First-principles data

LDA run on AgPd5Cd2 (I4/mmm) finished: density of states within about 0.4 eV of the Fermi level = 0.643 states/eV per atom
HSE06 run on Sc3RuCoGa4 (P3), neutral Sc vacancy defect (VSc), cell size N_atoms = 27 finished: density of states within about 0.4 eV of the Fermi level = 0.423 states/eV per atom
HSE06 run on Ni3In (Pm-3m), Cu substituting for In, 1 in 8 finished: density of states within about 0.4 eV of the Fermi level = 0.362 states/eV per atom, spin polarisation near the Fermi level = -23.64 %, net spin moment of the cell = 11.68 μB, largest spin moment on one atom = 0.640 μB
PBEsol run on CaPdNi2 (R-3m), neutral Pd vacancy defect (VPd) (6-fold site), cell size N_atoms = 36 finished: density of states within about 0.4 eV of the Fermi level = 0.994 states/eV per atom, spin polarisation near the Fermi level = -26.96 %, net spin moment of the cell = 6.397 μB, largest spin moment on one atom = 0.378 μB
r2SCAN-L run on NaTi5Se8 (C2/m) finished: density of states within about 0.4 eV of the Fermi level = 0.726 states/eV per atom
HSE06+D3(BJ) run on 4Ha-tantalum diselenide, substitutional Y on the Ta site (YTa) (site 3 of 3), x_Y = 6.25% (remark: doubtful: the cells may differ in a second way, such as a distortion that only some of them made, so their differences needn't come from the stated change) finished: density of states within about 0.4 eV of the Fermi level = 0.398 states/eV per atom
r²SCAN run on RhCu2Zn5 (C2/m), neutral Rh-on-Zn antisite (next to 4 Cu, 2 Rh and 6 Zn), 32-atom cell finished: density of states within about 0.4 eV of the Fermi level = 0.297 states/eV per atom
PBEsol run on Cs2Ru4As3P (Amm2) finished: density of states within about 0.4 eV of the Fermi level = 0.654 states/eV per atom, highest zone-centre vibration of the computed cell = 391.8 cm⁻¹, energy of mixing from CsRu2As2 and CsRu2P2 in the I4/mmm structure = -0.976 meV/atom